formula  symmetry  method  G-modulus [GPa]  modulus of elasticity [GPa]
RbGa₇  #166  r2SCAN  22  58
Ag₅Cd₃  #65  r2SCAN+rVV10  27  75
V3SiC2  P63/mmc  r2SCAN  132  333
Na₂PdF₄  #14  r2SCAN+rVV10  18  48
GdPdZn  #189  r2SCAN  29  78
Ir₂BeAl  #225  r2SCAN  137  349
Ta₂V₃Si₃  #108  r2SCAN  140  344
LaSi₂P₆  #36  r2SCAN  41  101
Sr₈Cu₇CdF₃₂  #71  r2SCAN+U  26  70
Nb₅In  #123  r2SCAN  47  129
LaN2  C2/c  r2SCAN  44  117
ZnGe15Si16S48  P1  r2SCAN+D4  13  31